Calculated properties

formula  case  theory  remark  decadic logarithm of the rate per available site in 1/s, from the gas phase over the barrier, at 1 Torr and 100 °C  decadic logarithm of the rate per available site in 1/s, from the gas phase over the barrier, at 1 Torr and 200 °C  decadic logarithm of the rate per available site in 1/s, from the gas phase over the barrier, at 1 Torr and 300 °C  decadic logarithm of the rate per available site in 1/s, from the gas phase over the barrier, at 1 Torr and 400 °C  log10 k (s⁻¹) for barrier crossing from the adsorbed state, 100 °C  log10 k (s⁻¹) for barrier crossing from the adsorbed state, 200 °C
α-cristobalite SiO2(101) with 4.9 single silanols per nm²  reaction O-Ni(C5H5)* + H2O → O-Ni(OH)* + CpH (co-reactant's ligand exchange; following O-H* + NiCp2 → O-Ni(C5H5)* + CpH; the grafted Ni is bonded to one O of the surface), 1.63 nm² cell  transition-state theory on ωB97M-V//r2SCAN+rVV10  r2SCAN+rVV10 missed its lab check on barriers; a higher saddle may lie on the way  -5.7  -4.1  -3.1  -2.3  -4.9  -1.1